* Mn3Ge (space group I4/mmm), +1% biaxial (100) strain at constant perpendicular cell length: PBEsol (remark: not the ground state; without LO-TO splitting) highest zone-center phonon 307 cm-1
* KAg2VO4 (space group I-42m): r2SCAN (remark: doubtful) electron effective mass 1.18 m_e
* MgCd2Zn2Se5 (space group I-4m2): PET-MAD-S 1.6 (machine-learned potential) lowest optical phonon at the zone centre (negative if imaginary) 35.71 cm⁻¹
* CsTlCaBrI3 (space group Imm2): HSE06 formation energy -1.60 eV/atom
* Na2LiN9 (space group C2/m): PBEsol formation energy -0.16 eV/atom
* alpha-Sn (space group Fd-3m), +1.2% biaxial strain parallel to (001): PBEsol density of states within about 0.2 eV of the Fermi level 0.078 states/eV per atom, energy relative to the unstrained cell 1.422 meV/atom, mean in-plane stress, positive in tension 0.683 GPa
* LaAgO2 (space group P63/mmc): SevenNet-0 (machine-learned potential) volume 19.8 Å³/atom
* Nb2Ti2GeSi (space group P4mm): optB86b-vdW formation energy -0.57 eV/atom
* HgPbS2 (space group P-4m2), at 2 GPa: LDA volume 27.8 Å³/atom
* GaSi2HS (space group P3m1): rev-vdW-DF2 lowest optical phonon at the zone centre (negative if imaginary) 83.32 cm⁻¹
* NbSiC2 (space group P63mc): HSEsol+SOC computed band gap 0.00 eV
* TiAl3 (space group P63/mmc): LAK density of states within about 0.4 eV of the Fermi level 0.509 states/eV per atom
* Na2SrPbI6 (space group R3): r2SCAN electron effective mass 1.35 m_e
* GaAlAsSb (space group P3m1): PET-OMAD-S (machine-learned potential) shear modulus (Hill average) 29.87 GPa, Young's modulus (Hill average) 75.96 GPa, elastic constant C11 97.22 GPa, elastic constant C12 38.42 GPa, elastic constant C13 28.10 GPa, elastic constant C33 115.8 GPa
* Ir4PdPt3 (space group I4/mmm): PET-OMat-S (machine-learned potential) (remark: without LO-TO splitting) highest zone-center phonon 213 cm-1
* ZrPt2Se6 (space group P-3m1): r2SCAN+D3(BJ)-ATM (remark: doubtful: so small a gap may close between the k-points) computed band gap 0.04 eV